oxygen vacancy in 3:2:1 amorphous In-Ga-Zn oxide (In:Ga:Zn cation ratio), 174-atom sample no. 8, Fermi level at the conduction band minimum, against ½O2 | DD-PBE0 (remark: a learned potential made the glass; not checked against measurements) | formation energy at the most stable site in charge state +2: 2.93 eV | formation energy at the most stable site in charge state 0: 2.12 eV
neutral He atom interacting with a neutral Ba atom in vacuum, lowest electronic state found, the interaction energy over the bare nuclei's repulsion | scalar-relativistic r2SCAN (remark: not checked against measurements) | interatomic screening function at 0.8 Å separation: 0.0346 | interatomic screening function at 0.9 Å separation: 0.0260 | interatomic screening function at 1 Å separation: 0.0200 | interatomic screening function at 1.1 Å separation: 0.0157 | interatomic screening function at 1.2 Å separation: 0.0123 | interatomic screening function at 1.3 Å separation: 0.00968
neutral F atom interacting with a neutral Ru atom in vacuum, lowest electronic state found, relative to the separate atoms | scalar-relativistic PBE0 (remark: not checked against measurements) | pair potential V(r) at r = 0.2 Å: 7507.2 eV | pair potential V(r) at r = 0.25 Å: 4664.2 eV | pair potential V(r) at r = 0.3 Å: 3033.7 eV | pair potential V(r) at r = 0.35 Å: 2065.4 eV | pair potential V(r) at r = 0.4 Å: 1465.0 eV | pair potential V(r) at r = 0.45 Å: 1070.3 eV
diamond cubic silicon, interstitial Cr complexed with a B substitutional, charge +1, spin 2, about Cs symmetry, nucleus: Cr with 1 B at 2.23 Å and 9 Si at 2.47 to 2.82 Å, part of the defect and with the most spin | DD-PBE0 on HSE06 geometries (remark: transition-metal guests' couplings missed their lab check; the orbital term is left out, and may be large) | isotropic component of the chromium-53 hyperfine tensor: 15.4 MHz | ⁵³Cr dipolar hyperfine coupling A_dip (A∥ = A_iso + 2A_dip): 3.17 MHz
2H-WS2 (space group P63/mmc), N on S's site next to a vacancy of S, 2H polytype, at the measured lattice, charge -1, atom: N with 3 W at 1.99 to 2.05 Å, part of the defect | r²SCAN | ground-state Bader charge of N: -1.23 e
Si3Ge:In (P-4m2, 12.5% of Ge sites, [In] = 1.5×10²¹ cm⁻³), ordered alloy, periodic array of neutral dopants, at the undoped r2SCAN lattice, no spin-orbit coupling | LAK on r2SCAN geometries (remark: not checked against measurements) | energy of the conduction valley at 0.33 of the way from Γ to Z relative to the band edge (undoped host): 0.156 eV | change on doping in the energy of the conduction valley at 0.33 of the way from Γ to Z relative to the band edge: -0.013 eV
Ag cluster with 2 atoms on θ-TaN(0001), the next N sites being fully occupied by NH, lowest flat-lying form | GGA-PBEsol (remark: an idealized termination) | d_min(Ag-Ag) in the cluster: 2.55 angstrom | d_min to surface H: 2.29 angstrom | overall charge state of the cluster from Bader charge analysis: -0.08 e | net spin magnetisation of the cluster by Hirshfeld partitioning: 0.0 μ_B | energy to detach the cluster from the support with its shape held frozen (positive if bound): 0.38 eV
gas-phase reaction As(OH)3 → As(OH)2 + OH | PBE0-D3(BJ) (remark: not checked against measurements) | bond dissociation energy at 298 K (as an enthalpy): 371.2 kJ mol⁻¹ | entropy of reaction at 298 K and 1 bar: 162 J/(mol K)
antipolar orthorhombic (Pbca) Hf0.5Zr0.5O2 with Yb on 18.8% of the cation sites and compensating vacancies on 4.69% of the O sites, stress-free, one quasi-random Hf13Zr13Yb6O61 cell | r2SCAN+rVV10 (remark: a more distorted form of the stress-free antipolar phase is lower) | volume/cation: 34.01 Å3
hydroxylated α-Al2O3(0001) (15.3 bridging OH/nm²), N atom (in C10H24MoN3; bonded to C and Mo; accepting an H bond from O; one of 2 alike) of the adsorbed product of the step O-H* + Mo(NtBu)2(NMe2)2 → O-Mo(NtBu)2(NMe2)* + HNMe2, coverage 0.73 per nm² | HSE06 ΔSCF on r2SCAN+rVV10 geometries (remark: its lab check passed, but had no case like this; the product may have lower forms) | N 1s XPS binding energy referred to the vacuum level of the surface before adsorption and calibrated to a single measured peak: 401.69 eV
Pca2₁ HfO2, (111) film at +1% biaxial strain, single domain, axis 1 the long one and 3 along the polarization as counted from fluorite | GGA-PBEsol (remark: not checked against measurements) | piezoelectric coefficient e33: -1.28 C/m2 | piezoelectric coefficient e31: -1.85 C/m2 | piezoelectric coefficient e32: -1.45 C/m2 | piezoelectric coefficient e15: -0.30 C/m2 | piezoelectric coefficient e24: 0.68 C/m2
H-covered diamond(111), reaction H* + H* → H2(g) (recombinative desorption) at two neighbouring top atoms (C-H and C-H), 0.88 nm² cell | r2SCAN+rVV10 | μz(TS) − μz(initial surface) per cell with z pointing out of the surface: -0.20 e Å | post-step minus pre-step surface dipole moment per cell (outward positive, any released gas excluded): -0.13 e Å
3C-SiC (F-43m) with Al on 0.926% of the Si sites (4.5×10²⁰ cm⁻³), periodic array of neutral dopants, at the undoped r2SCAN lattice, no spin-orbit coupling | r²SCAN (remark: the same calculation in HSE06 missed its lab check) | optical effective mass of the undoped host at the same hole concentration in the rigid-band approximation: 0.682 m_0 | unscreened plasma energy of the undoped host in the rigid-band approximation at the same hole concentration: 0.951 eV
SrNiSn3 (space group I4mm), r2SCAN structure | r2SCAN + Boltzmann transport with a constant mean free path (remark: not checked against measurements) | three-axis average of the transverse orbital MR at a field-mean free path product of 100 T nm: 2.4 % | three-axis average of the transverse orbital MR at a field-mean free path product of 1000 T nm: 51 % | longitudinal orbital MR ratio [ρ(B) − ρ(0)]/ρ(0) at Bℓ = 100 T nm, three-axis mean: 1.6 % | longitudinal orbital MR ratio [ρ(B) − ρ(0)]/ρ(0) at Bℓ = 1000 T nm, three-axis mean: 23 %
gas-phase ligand-exchange reaction WCl6 + AlH(CH3)2 → WHCl5 + Al(CH3)2Cl | ωB97X-D3(BJ) | r(W–Cl) of the reacting bond in the first reactant: 2.27 angstrom | Mayer bond order of the reacting W-Cl bond in the first reactant: 1.17 | q(W) (Hirshfeld, reactant 1): 0.57 e | reacting Al-H bond distance in reactant 2: 1.59 angstrom | Mayer bond order of the reacting Al-H bond in the second reactant: 0.94 | net atomic charge of Al in the second reactant from Hirshfeld analysis: 0.55 e
Er-doped rocksalt GaN with 33.3% of the cation sites substituted, stress-free, one quasi-random Ga32Er16N48 cell | HSE06 on r2SCAN+rVV10 geometries (remark: this method missed its lab check; 4f levels left out) | calculated VBM–CBM gap (counting any defect levels): 2.6 eV